DFT results

Zn$_4$SeS$_3$ [P$\bar{4}$3m, No. 215], molybdenum incorporated on the zinc sublattice (Mo$_\text{Zn}$), alloy with an ordered atomic arrangement by r2SCAN with HSE06 band edges → zero-phonon line energy E$_{ZPL}$ for capture of an electron by the defect with charge +2 1.85 eV, relaxation energy for electron capture in charge state +2 0.42 eV, average phonon energy ⟨ħω⟩ for electron trapping at a defect of charge +2 29 meV, Huang–Rhys factor (lower bound) for electron capture in the +2 charge state 14.6, classical activation energy for non-radiative electron capture by a centre of charge +2 1.21 eV, photoluminescence linewidth at 300 K for recombination of a conduction-band electron with the defect in charge state +2 0.37 eV
Mg$_3$CdTe$_4$ [P$\bar{4}$3m, No. 215], tungsten at an interstitial site (W$_\text{i}$), alloy with an ordered atomic arrangement by DD-RSH-CAM (remark: a lower state may be missing; a charge may not be stable; this method missed its lab check on levels) → no-phonon line energy for hole trapping by the defect in charge state +1 1.85 eV, reorganisation energy λ for hole capture by a centre of charge +1 0.73 eV, mean energy of the phonons coupled to hole capture by a centre of charge +1 15 meV, classical activation energy for non-radiative capture of a hole by the defect with charge +1 0.43 eV, luminescence peak if a centre of charge +1 captures a hole radiatively 1.12 eV, emission bandwidth at 300 K for hole capture by a center of charge +1 0.47 eV
ceria (CeO2) [Fm-3m], ruthenium substitutional on cerium by hybrid DFT (HSE06) → no-phonon line energy for hole trapping by the defect in charge state +1 2.05 eV, reorganisation energy λ for hole capture by a centre of charge +1 1.25 eV, mean energy of the phonons coupled to hole capture by a centre of charge +1 55 meV, lower-bound estimate of the Huang–Rhys parameter S for hole trapping in charge state +1 22.8, classical activation energy for non-radiative capture of a hole by the defect with charge +1 0.13 eV, luminescence peak if a centre of charge +1 captures a hole radiatively 0.80 eV
Ga$_3$AlP$_4$ [P$\bar{4}$3m, No. 215], carbon at an interstitial site (C$_\text{i}$), alloy with an ordered atomic arrangement by r2SCAN with HSE06 band edges (remark: a lower state may be missing) → no-phonon line energy for hole trapping by the defect in charge state -1 1.45 eV, reorganisation energy λ for hole capture by a centre of charge -1 0.32 eV, mean energy of the phonons coupled to hole capture by a centre of charge -1 51 meV, lower-bound estimate of the Huang–Rhys parameter S for hole trapping in charge state -1 6.3, classical activation energy for non-radiative capture of a hole by the defect with charge -1 0.99 eV, emission bandwidth at 300 K for hole capture by a center of charge -1 0.35 eV
GaAl$_3$P$_4$ [P$\bar{4}$3m, No. 215], gold incorporated on the gallium sublattice (Au$_\text{Ga}$), alloy with an ordered atomic arrangement by DD-RSH-CAM → no-phonon line energy for hole trapping by the defect in charge state -2 1.43 eV, reorganisation energy λ for hole capture by a centre of charge -2 0.20 eV, mean energy of the phonons coupled to hole capture by a centre of charge -2 39 meV, lower-bound estimate of the Huang–Rhys parameter S for hole trapping in charge state -2 5.1, classical activation energy for non-radiative capture of a hole by the defect with charge -2 1.86 eV, luminescence peak if a centre of charge -2 captures a hole radiatively 1.22 eV
Ga7AlAs8 [F-43m], interstitial C, an ordered alloy by r2SCAN with HSE06 band edges (remark: a lower state may be missing) → no-phonon line energy for hole trapping by the defect in charge state -1 0.98 eV, reorganisation energy λ for hole capture by a centre of charge -1 0.34 eV, mean energy of the phonons coupled to hole capture by a centre of charge -1 33 meV, lower-bound estimate of the Huang–Rhys parameter S for hole trapping in charge state -1 10.1, classical activation energy for non-radiative capture of a hole by the defect with charge -1 0.31 eV, emission bandwidth at 300 K for hole capture by a center of charge -1 0.33 eV
silicon carbodiimide nitride [Aea2, No. 41], nickel at an interstitial site (Ni$_\text{i}$) by r2SCAN with HSE06 band edges (remark: a lower state may be missing) → zero-phonon line energy E$_{ZPL}$ for capture of an electron by the defect with charge +1 2.95 eV, relaxation energy for electron capture in charge state +1 1.75 eV, photoluminescence linewidth at 300 K for recombination of a conduction-band electron with the defect in charge state +1 0.81 eV
MgZnO2 [Pmc21], Mn on Zn's site, an ordered alloy by DD-RSH-CAM (remark: this method missed its lab check on levels) → zero-phonon line energy E$_{ZPL}$ for capture of an electron by the defect with charge +1 3.37 eV, relaxation energy for electron capture in charge state +1 1.64 eV, average phonon energy ⟨ħω⟩ for electron trapping at a defect of charge +1 83 meV, Huang–Rhys factor (lower bound) for electron capture in the +1 charge state 19.9, classical activation energy for non-radiative electron capture by a centre of charge +1 0.46 eV, emission peak energy for radiative electron capture in charge state +1 1.73 eV